Calculated properties

The C_N–V_B pair in cubic BN (F4̄3m) (charge 0, spin 1, about C3v symmetry, nucleus: B with 4 N at 1.53 to 1.58 Å, 1.53 Å from the atom with the most spin, mean of 3 alike) was studied in HSE06 (remark: in a test radical the isotropic part was over 25% off the all-electron value), where its isotropic component of the boron-11 hyperfine interaction equals -8.22 MHz and its dipolar hyperfine coupling T of ¹¹B (A∥ = a_iso + 2T) equals 1.19 MHz.
substitutional Mo at a top-layer Co site of the Co/Si-terminated CoSi₂(110) surface was studied in rev-vdW-DF2, where its signed vertical distance of Mo above the clean slab's top atoms equals 0.44 Å, its off-site relaxation distance of molybdenum equals 0.47 Å, its nearest-neighbor Mo–Si distance equals 2.45 Å, its net charge on molybdenum (Bader partitioning) equals 0.03 e and its maximum host-atom displacement Δr_max equals 0.34 Å.
Within r2SCAN, an O atom (bonded to 3 In and 1 Ga; 3.21 Å from the defect) at an O vacancy (charge 0; the missing O was bonded to 4 In; nearest metals In at 1.8 Å, In at 2.1 Å, In at 2.4 Å, In at 2.6 Å and In at 3.8 Å) in amorphous oxide with a metal composition of In:Ga:Zn = 3:1:1 (remark: not checked against measurements; a learned potential made the glass; with the core hole its sign may differ) is found to have an initial-state O 1s binding energy relative to the average for oxygen in the defect-free film of -0.06 eV and an initial-state O 1s core-level shift (CLS) from the same atom's binding energy in the pristine structure of -0.13 eV.
the elementary step Ir(CH₂CHCH)* → CH₂CHCH* + Ir* on an Si-terminated IrSi(011) slab (lattice setting b < a < c) carrying 15.3 preadsorbed Si per nm² (periodic surface cell of 1.57 square nanometres) was studied in optB88-vdW//rev-vdW-DF2 (remark: the same calculation in rev-vdW-DF2 missed its lab check on clean surfaces' barriers; the surface itself rearranges; the layer is metastable; the barrier may be too low, as DFT didn't follow the whole path), where its ΔΔE_TS (covered − clean, each vs. gas phase) equals -2.08 eV.